Q: What does revTPSS give for the Ca<sub>2</sub>CrN<sub>3</sub> (100) surface in P-1, no. 2 (d<sub>slab</sub> = 9.4 Å)?
A: The valence band maximum below the vacuum level is 2.52 eV.

Q: What does PBEsol give for Si incorporated on the In sublattice (Si<sub>In</sub>) (site 1 of 3) in In<sub>5</sub>Sn<sub>3</sub> in P4/mmm, no. 123 (site fraction 1/20) (remark: doubtful)?
A: The substitution energy is 0.90 eV.

Q: What does BEEF-vdW give for Zr<sub>2</sub>Ru<sub>3</sub>PdSi<sub>3</sub> in Amm2, no. 38?
A: The near-Fermi-level density of states (DOS, window half-width ≈ 0.4 eV) is 0.602 states/eV per atom.

Task: estimate the PBEsol result for Fe<sub>5</sub>NiAl<sub>6</sub> in Cmmm, no. 65.
Answer: near-Fermi-level density of states (DOS, window half-width ≈ 0.4 eV) 0.961 states/eV per atom, DOS spin polarization near E<sub>F</sub> -44.93 %, shear modulus (VRH average) 109.2 GPa, modulus of elasticity (Hill average) 274.4 GPa, largest local magnetic moment (spin contribution) 0.776 μB and polycrystalline Poisson's ratio ν (Hill average) 0.257

Task: estimate the r2SCAN result for a neutral In vacancy (8-fold site) in Ca3Zn8In3 in C2/m (28-atom cell).
Answer: mean radial shift ⟨Δr⟩ of the defect's first neighbours (negative if inward) -0.050 Å and displacement d<sub>max</sub> of the most displaced host atom 0.180 Å

Task: estimate the PBEsol result for Ti<sub>9</sub>Zn<sub>3</sub>C<sub>2</sub>N in P-3m1, no. 164.
Answer: near-Fermi-level density of states (DOS, window half-width ≈ 0.4 eV) 0.627 states/eV per atom and E<sub>mix</sub> (ref. Ti<sub>3</sub>ZnN and Ti<sub>3</sub>ZnC, both Pm-3m) -2.072 meV per atom

Q: What does PET-OMAD-S (machine-learned potential) give for Ti<sub>3</sub>Nb<sub>2</sub>Al<sub>2</sub> in R-3m, no. 166?
A: The atomic volume is 16.6 Å³/atom.

Q: What does HSE06 give for the (10-10) surface of Y2Fe3Si in P63/mmc (4.4 Å film)?
A: The calculated band gap E<sub>g</sub> is 0.00 eV.